First-principles data

When the (10-11) surface of AlB2-type TaB2 (P6/mmm) is calculated with the study of adsorption in BEEF-vdW (on RPBE's structures), the BEEF-vdW ensemble uncertainty in the O adsorption energy is 0.17 eV.